rhombohedral H4Hf4I4Se3Te (R3m) by HSE06+D3 -> calculated VBM–CBM gap 2.35 eV
CoIr, (010)-oriented film, thickness ≈ 8 Å, indexed as {0001} in the underlying hexagonal cell, Pt substituted for the outermost Co by r2SCAN meta-GGA -> net magnetic moment μ 0.67 μB/atom
orthorhombic FeIrPtV (Pmmm), Os substituting for Fe (Os_Fe), 1 out of 8 by DFT (PBEsol) (remark: doubtful) -> N(E) within ~0.4 eV of EF 0.822 states/eV per atom, spin polarization near the Fermi level -31.57 %, M_tot per cell 10.15 μB, maximum site-projected spin moment 2.287 μB
monoclinic AlCdCuTe3 (Cm), (010)-oriented surface, 6.5-Å-thick slab by DFT (PBEsol) -> surface energy γ 0.36 J/m^2